Calculated properties

* zircon (ZrSiO4), La–La defect pair (La(Zr)–La(Zr)): HSE06 binding energy (positive if they attract) (La_Zr(0) + La_Zr(0) → La_Zr–La_Zr(0)) 0.41 eV, binding energy (positive if they attract) (La_Zr(-1) + La_Zr(-1) → La_Zr–La_Zr(-2)) -0.26 eV
* YAuGa6 (P4/mmm, #123): r²SCAN field gradient Vzz (Au) 10.2 ×10²¹ V/m², field gradient's asymmetry (Au) 0.00, quadrupole coupling size (Au) 135 MHz, highest NQR line (Au) 67.3 MHz
* CsOsWO6 (Imma, #74): r²SCAN quadrupole coupling size (Os) 320 MHz, highest NQR line (Os) 161 MHz
* GaN channel with an a-Sc0.8Ba0.2O1.4 dielectric: r²SCAN (remark: a learned potential made the glass) insulator density 3.950 g/cm³, insulator's optical permittivity 3.772
* Li2NiAlO4 (P2/m): HSE06 calculated band gap 2.40 eV
* Ta3Ni2Si (Fd-3m): r²SCAN permittivity at 633 nm (ε1) -0.97
* Ba4AgAuO6 (Cmcm), F on O's site, site 8g at 0.16 0.4 0.25, in the growth that favours it most: r2SCAN with HSE06 band edges (remark: further charges may be stable) formation energy with Fermi level at valence band top (charge +1) -0.24 eV
* La4O4Te3 (Amm2): r2SCAN shifted to the HSE06 gap refractive index at 589 nm 2.69
* Zr7Ir3 (P6_3mc, #186), 193Ir Mössbauer spectrum: r²SCAN quadrupole splitting (Ir) 6.39 mm/s, field gradient Vzz (Ir) 41.0 ×10²¹ V/m², field gradient's asymmetry (Ir) 0.25
* ordered KSbTe0.5S1.5 (P1, #1): r2SCAN+rVV10 shifted to the HSE06 gap direct absorption at 589 nm 15 per μm, efficiency of an ideal solar cell 0.5 μm thick by direct absorption 23.4 %
* K3Bi2NpTe6 (C2/m, #12): r2SCAN+rVV10 energy above hull 5 meV/atom
* CrN2 (P-6m2, #187): r²SCAN electron polaron mass 1.2 m_e
* SrSn3Se4 (Pm, #6): HSE06 with spin–orbit coupling undoped Seebeck coefficient (second, 900 K) -5 μV/K
* Sc2IrPtIn4 (Amm2, #38), 193Ir Mössbauer spectrum: r²SCAN quadrupole splitting (Ir) 2.26 mm/s, field gradient Vzz (Ir) 14.5 ×10²¹ V/m², field gradient's asymmetry (Ir) 0.28
* Sr3Au3Si (C2/m, #12): r²SCAN field gradient's asymmetry (Si) 0.88
* Ru4Al3B2 (P4/mmm, #123), free holes: HSE06 with spin–orbit coupling Seebeck coefficient at 600 K (doping 1e+18 per cm³) 1 μV/K, Seebeck coefficient at 600 K (doping 1e+19 per cm³) 1 μV/K, Seebeck coefficient at 600 K (doping 1e+20 per cm³) 1 μV/K, Seebeck coefficient at 600 K (doping 1e+21 per cm³) 2 μV/K
* TeO2(101)/GaAsO4(0001) interface: r2SCAN+rVV10 interface dipole -1.30 eV
* P6322 SrTa4O11(10-12) on Fm-3m ScN(100): r2SCAN+rVV10 with HSE06 band edges valence offset (film less substrate) -2.66 eV, conduction offset (film less substrate) 1.31 eV
* VFeAl (I4mm, #107): r2SCAN with spin–orbit coupling orbital moments (spins along c, Fe) 0.033 μB, orbital moments (spins along a, Fe) 0.033 μB
* MnPd6Cu2 (C2/m): r2SCAN with spin–orbit coupling orbital moments (spins along [0.34 0 1], Mn) 0.013 μB, orbital moments (spins along [0.34 0 1], Cu) 0.002 μB, orbital moments (spins along b, Mn) 0.017 μB
* LaNb7O12 (P2_1/c, #14), Cl substitutional on O (Cl(O)), Wyckoff position 2a at (0, 0, 0), chemical potentials most favourable to the defect: r2SCAN with HSE06 band edges (remark: further charges may be stable) formation energy with Fermi level at valence band top (charge +1) 0.58 eV
* Cd5TeS4 (R3m): r2SCAN with spin–orbit coupling (remark: The undoped crystal's own electrons and holes change the coefficient by 10 μV/K or more up to 10¹⁹ per cm³ at 300 K, up to 10¹⁹ at 600 K and up to 10²⁰ at 900 K, and the second set's often at heavier doping and lower temperature too. Those values, of which some even have their sign reversed, hang on the gap, and on giving electrons and holes the same relaxation time. r2SCAN can close a real gap. HSE06 gives these bands a gap of 0.31 eV) undoped Seebeck coefficient (a, 600 K) -5 μV/K
* Ba6TeS4 (Cmcm): r2SCAN+rVV10 volume 35.9 Å³ per atom
* PbSe(100)/SiC2N4(100) heterointerface: r2SCAN+rVV10 with HSE06 band edges valence offset (film less substrate) 3.28 eV, conduction offset (film less substrate) -2.13 eV